Calculated properties

## stannite copper manganese tin selenide, -1% (001) biaxial strain
r2SCAN meta-GGA results
strain normal to the (001) plane: 1.298 %

## TaW2ReP4 (space group P-6m2)
WC results
density of states within about 0.2 eV of the Fermi level: 0.469 states/eV per atom

## TiIrCoAl (space group F-43m, No. 216), 4 GPa
r2SCAN+rVV10 results
net moment: 0.25 μB per atom

## BaMgAl3 (space group F222, No. 22)
DFT-LDA results
density of states within about 0.4 eV of the Fermi level: 0.373 states/eV per atom